- Sr2P2O7 (#12), (110) slab, 17.0 Å slab: r2SCAN+D3(BJ)-ATM theoretical band-gap energy 5.0 eV
- Nb4Mo, slab cut parallel to the (110) plane, ~10 Å slab cut parallel to {310} of the cubic parent structure, with Ni occupying the outermost Nb sites: r2SCAN meta-GGA theoretical band-gap energy 0.0 eV
- CdHg2S3 (#44), (100) slab, 8.3 Å slab: HSE06 hybrid DFT theoretical band-gap energy 1.8 eV
- Pt2GeSi (#26): r2SCAN meta-GGA theoretical band-gap energy 0.0 eV